NbTiSi2As2 (space group P4mm, #99) | SevenNet-0 (machine-learned potential) | average volume per atom 16.3 Å3/atom